Simulation summary

- BaNb₃O₆ (P6₃22, #182): r2SCAN meta-GGA B0 126 GPa
- KInSb₃P (P2₁/m, #11): r2SCAN meta-GGA B0 25 GPa
- Na₂Hg₇ (R3̄m, #166): r2SCAN meta-GGA B0 26 GPa
- MgIn3AsSe4 (R3m): r²SCAN+rVV10 B0 27 GPa
- AgPb₂Zn₂V₃O₁₂ (I4₁/acd, #142): r²SCAN+U B0 109 GPa
- Zn₂AsI (I4̄2d, #122): r2SCAN meta-GGA B0 40 GPa
- Ru₃V₂O₁₀ (P4₂/mnm, #136): r2SCAN meta-GGA B0 256 GPa
- Mg2NiGa (P63/mmc): r2SCAN meta-GGA B0 76 GPa
- In₄ON₃ (P4̄3m, #215): r²SCAN+rVV10 B0 130 GPa
- MgAg₇ (Fm3̄m, #225): r2SCAN meta-GGA B0 95 GPa
- Ni5Al6O14 (Pmma): r2SCAN meta-GGA B0 208 GPa
- Be₂Al₂O₅ (C222₁, #20): r2SCAN meta-GGA B0 215 GPa